Compound & Symmetry & Method & Remark & E$_{form}$ [eV/atom] \\
\hline
Fr$_3$NaBrCl$_3$ & #38 & PBEsol & - & -1.80 \\
ordered Mg$_{0.5}$Hg$_{0.5}$Se & #122 & LDA & doubtful: it includes the strain energy of another functional's geometry & -0.71 \\
AuCo$_2$Sn$_2$ & #51 & PET-OMat-S (machine-learned potential) & - & -0.08 \\
LaSiTe3 & P-31m & PBEsol & doubtful: it includes the strain energy of another functional's geometry & -0.71 \\